First-principles data

Within PBE, In3Al3Sb2P2As2 (space group Cm) (remark: doubtful: it includes the strain energy of another functional's geometry) is found to have a ΔE_mix vs. Cm In3Al3P4As2 and Cm In3Al3Sb4As2 of 9.315 meV per atom.